DFT results

| compound | space group | case | theory | result |
|---|---|---|---|---|
| IrSrSi$_{3}$ | No. 107 | - | DFT (PBE) | calculated density 6.55 g/cm^3; cohesive energy (E$_{coh}$) 5.13 eV/atom; DOS at the Fermi level 0.36 per eV per atom |
| LiBePO4 | Pna21 | - | DFT (r2SCAN) | calculated density 2.64 g/cm^3; formation energy ΔE$_{cp}$ relative to the most competing phases 10 meV per atom; cohesive energy (E$_{coh}$) 5.57 eV/atom |
| Tl$_{2}$P$_{2}$S$_{6}$ | No. 71 | - | r2SCAN+rVV10 | calculated density 4.54 g/cm^3; formation energy ΔE$_{cp}$ relative to the most competing phases -46 meV per atom; cohesive energy (E$_{coh}$) 3.44 eV/atom |
| HgC$_{2}$H$_{6}$ | No. 14 | - | r2SCAN+D4 | calculated density 3.90 g/cm^3; formation energy ΔE$_{cp}$ relative to the most competing phases 175 meV per atom |
| BiNiMn | No. 216 | - | DFT (r2SCAN) | calculated density 9.63 g/cm^3; formation energy ΔE$_{cp}$ relative to the most competing phases 84 meV per atom; cohesive energy (E$_{coh}$) 3.50 eV/atom; DOS at the Fermi level 0.32 per eV per atom |
| CuNiYSi$_{2}$ | No. 119 | - | DFT (r2SCAN) | calculated density 5.86 g/cm^3; formation energy ΔE$_{cp}$ relative to the most competing phases 6 meV per atom; cohesive energy (E$_{coh}$) 5.15 eV/atom; DOS at the Fermi level 0.36 per eV per atom |
| CrMoTiB$_{6}$ | No. 160 | spin-paired calculation | DFT (r2SCAN) | calculated density 5.68 g/cm^3; cohesive energy (E$_{coh}$) 6.27 eV/atom; DOS at the Fermi level 0.34 per eV per atom |
| Sn$_{5}$Pb$_{4}$Cs$_{4}$ | No. 107 | - | DFT (PBE) | calculated density 5.16 g/cm^3; cohesive energy (E$_{coh}$) 2.58 eV/atom |